1. vanadium tungsten oxide V<sub>2</sub>WO<sub>8</sub> in Cm: DFT (r2SCAN) bulk elastic modulus 95 GPa